PBE predicts that Hf2SiN4 (Imma) has a calculated lowest direct band-gap energy E_dir of 1.369 eV.

HSE06@PBE predicts that Sn2Sb2O7 (P2_1/c) has a calculated lowest direct band-gap energy E_dir of 2.919 eV.